Computed values

## vertical HfS$_2$/CdPSe$_3$ heterostructure of monolayers
HSE06 with r2SCAN's spin-orbit shift results
calculated lower sheet's gap: 2.368 eV
calculated upper sheet's gap: 2.007 eV

## Ge impurity on the Ga site at the Pd(001)/GaN(0001) interface, 1.42×10¹⁴ per cm²
r2SCAN results
remark: the reference site may not be converged; a lone dopant may differ; an idealized interface; this method failed its lab check on Si and Ge
segregation energy (from the interior of GaN): -1.60 eV

## I-42d CdSnAs2(101) on I-42d AgAlTe2(101), fit 2
r2SCAN+rVV10 with dielectric-dependent hybrid r2SCAN band edges results
remark: this method missed its lab check
valence offset (film less substrate): 0.70 eV
conduction offset (film less substrate): -1.40 eV

## As-doped Y$_3$Si$_5$(0001)/Si(111) interface (As on Si site), 0.65×10¹⁴ per cm²
r2SCAN results
remark: an idealized interface; this method failed its lab check
segregation energy (from the interior of Si): -0.78 eV
segregation energy (from the interior of Y3Si5): 0.30 eV
shift of the electron barrier (doped less clean): 0.00 eV